DFT results

DFT-r2SCAN predicts that Mn at the [1-10] Σ11 (332) symmetric tilt grain boundary in bcc Mo (solute on the Mo site 1.9 Å away from the interface plane, boundary area of 0.93 nm² per solute atom) (remark: this method missed its lab check) has a segregation energy ΔE_seg from a bulk Mo substitutional site (negative if bound) of -0.25 eV.